DFT results

TaF$_{4}$I + HI → TaF$_{3}$I$_{2}$ + HF (gas-phase protonolysis) / ωB97X-D3(BJ) / Ta–F bond distance (reacting bond, first reactant) 1.88 angstrom / Mayer bond index for the Ta-F bond that reacts in the first reactant 1.04 / Hirshfeld charge of Ta in the first reactant 0.86 e / R_H–I (reacting bond in reactant 2) 1.61 angstrom / Mayer bond order of the second reactant's reacting hydrogen–iodine bond 0.99